At the DFT-r2SCAN level, the (001) surface of Pt3NiSi4 in No. 11 (top layer Si, then Pt, Pt, Si, Si and Ni) shows a Si surface-atom displacement along the outward normal, referenced to the slab center of -0.06 angstrom. At the DFT-r2SCAN level, a dilute Se solute in LaRhSn2 in Cmcm (remark: it replaces Sn; with a chemical potential of -0.56 eV for the replaced atom) shows a solution enthalpy referenced to the pure solute element of -1.18 eV. At the DFT-r2SCAN level, the (100) surface of Ir2MnTe6 in No. 12 (top layer Te, then Ir) shows a Te surface-atom displacement along the outward normal, referenced to the slab center of -0.12 angstrom. According to DFT-r2SCAN, the (100) surface of ZnBaOS in No. 63 (top layer ZnBaOS, then ZnBaOS) has an unoccupied surface-state depth (Ec − Ess) of 0.24 eV and a directionally averaged tensile surface stress of -0.6 N/m.